crystal & space group & case & measured & theory & formation energy [eV/atom] \\
\hline
monoclinic Cs₂SnOSe₂ & No. 12 & - & - & r²SCAN+rVV10 & -1.34 \\
GdCrF6 & Fm-3m & - & - & r²SCAN+U & -3.67 \\
tetragonal VMnRhGa & No. 119 & - & - & DFT (r2SCAN) & -0.43 \\
tetragonal Li₃AlP₂ & No. 132 & - & - & hybrid DFT (HSE06) & -0.83 \\
SrPdSn3 & I4mm & - & - & DFT (PBE) & -0.57 \\
hexagonal TiIrP & No. 189 & - & - & DFT (r2SCAN) & -1.07 \\
LaOs4B4 & P42/n & - & - & DFT (r2SCAN) & -0.44 \\
hexagonal LuPt₂B & No. 180 & - & - & DFT (r2SCAN) & -1.08 \\
orthorhombic RbNaCdO₂ & No. 62 & - & - & DFT (r2SCAN) & -1.30 \\
tetragonal K₄Mn₂OsAs₄ & No. 121 & - & - & r²SCAN+rVV10 & -0.42 \\
orthorhombic K₂NaGaP₂ & No. 72 & - & - & r²SCAN+rVV10 & -0.60 \\
tetragonal KCrOF₂ & No. 123 & - & - & DFT (PBE) & -2.31 \\
hexagonal CaBeC & No. 194 & - & - & DFT (r2SCAN) & 0.00 \\
Ba2SrI6 & P-3 & - & - & vdW-DF-cx & -1.82 \\
trigonal Li₅Zn₂P₃ & No. 156 & - & - & LAK & -0.68 \\
monoclinic SrGe₂S₅ & No. 5 & - & - & DFT (r2SCAN) & -0.88 \\
hexagonal cobalt (Co) & No. 194 & - & Co (face-centered cubic, Fm-3m): formation enthalpy 0.11 kcal/mol, or 0.00477 eV/atom (298 K, relative to hexagonal Co) & DFT (r2SCAN) & 0.01 \\
tetragonal ReMn₃C & No. 123 & - & - & DFT (r2SCAN) & -0.04 \\
monoclinic Li₁₁Mn₅SbO₁₈ & No. 9 & - & - & r²SCAN+U & -2.14 \\
low-pressure magnesium boron nitride & - & - & - & DFT (r2SCAN) & -1.04 \\
TlMoO4 & I41/a & no spin & - & DFT (r2SCAN) & -1.66 \\
monoclinic molybdenum(V) oxide (Mo₂O₅) & No. 15 & - & - & r²SCAN+U & -1.91 \\
triclinic (S₂OF₂)(CF₄) & No. 1 & - & - & r²SCAN+D3 & -1.50 \\
tetragonal Sr₄Cr₂Ru₂O₁₁ & No. 107 & - & - & DFT (r2SCAN) & -2.35 \\